{"formula": "vacancy-compensated Sr-doped Pca2₁ HfO2, Sr on 6.25% of cation sites and vacancies on 3.12% of O sites", "case": "clamped to the polar phase's (111) plane at -2% biaxial strain, in its own lowest orientation, one quasi-random Hf30Sr2O62 cell", "xc": "r2SCAN+rVV10", "mean Bader charge on Sr atoms [e]": 1.59, "mean Bader charge on Hf atoms [e]": 2.71, "mean Bader charge on O atoms [e]": -1.36}